compound & symmetry & method & result \\
\hline
orthorhombic Ti₄GaC₂ & #63 & HSE03 & density of states within about 0.4 eV of the Fermi level 0.401 states/eV per atom \\
trigonal Sc₃Cu₂AgSe₆ & #162 & MACE-MPA-0 (machine-learned potential) & energy of formation -1.05 eV/atom \\